First-principles data

Ba2 Ce1 O6 Pu1 (Fm-3m) / r2SCAN meta-GGA / atomic volume: 17.2 A^3/atom
Li2 Pb2 Se3 (C2/m) / r2SCAN meta-GGA / bulk modulus B0: 23 GPa
Fe2 K6 O5 (Cm), uniaxial strain ε = -0.8% along [001] / HSE06 hybrid DFT / calculated band gap Eg: 2.71 eV
Fe4 Hf3 Zr1 (P4/mmm), shear strain of +3.38% between the [110] and [001] directions / MS-PBEl / density of states within about 0.2 eV of the Fermi energy: 0.184 states/eV per atom
Ta2W2Ru (I4/mmm) / r2SCAN meta-GGA / bulk modulus B0: 278 GPa
Ge1 S3 Zn1 (R-3) / HSE06 hybrid DFT / theoretical density: 3.757 g/cm³ / average nearest-neighbor distance ⟨dNN⟩: 2.294 angstrom / cell parameter a: 6.104 angstrom / c-axis lattice parameter: 19.25 angstrom / avg. NN distance at the S site (3 neighbors): 2.355 angstrom
Pb2Sn2S3Te (Cm) / SevenNet-0 (machine-learned potential) / min. optical phonon freq. at Γ (imag. as negative): -65.36 cm⁻¹
Fe3Sn4 (C2/m), at 3 GPa / r2SCAN meta-GGA / magnetization M: 0.00 μB per atom
S7 Sn4 Te1 (P3m1), +3% (0001) biaxial strain / r2SCAN+rVV10 / me*: 0.46 m_0
Ca1 Fe4 La1 Pb4 (P4/mmm) / SevenNet-0 (machine-learned potential) / atomic volume: 21.4 A^3/atom
Hf6 Pt1 Sn1 (P-3) / PET-MAD-S 1.6 (machine-learned potential) / formation energy: -0.38 eV per atom
SrPbPI (Pmm2), on the lattice of SrPbPBr / HSE06 hybrid DFT / calculated minimum vertical band gap: 1.559 eV / median ħω of optical transitions: 4.378 eV
Al4 Ta1 Zr1 (F-43m) / SCAN / formation energy: -0.37 eV per atom
BiMnO3 (R3m) / r2SCAN meta-GGA / atomic volume: 12.6 A^3/atom
Nb2 Pt3 S8 (P-3m1) / r2SCAN+D3(BJ) / formation energy: -0.73 eV per atom
Fe1 In1 Y3 (Pm-3m) / r2SCAN-L / calculated band gap Eg: 0.00 eV